According to r²SCAN, a near-interface Ge dangling bond with three Ge–Si back bonds in the SiO2/unstrained Si0.75Ge0.25(001) system (0.5 Å into the Si0.75Ge0.25 from interface 2, total charge 0, reaction: Ge• + HF → Ge-F + H) (remark: one path at one site in one model; not checked against measurements) has a reaction energy from separated reactants to separated products of 1.10 eV.
According to RPBE, a Si dangling bond (backed by three Si, a model of the Pb1 centre) near the interface of SiO2/Si(001) (model 2) (1.1 Å into the Si from interface 2, total charge 0, reaction: Si• + HF → Si-F + H) (remark: one path at one site in one model; an end point may not be fully relaxed; not checked against measurements) has a reaction energy from separated reactants to separated products of 0.82 eV.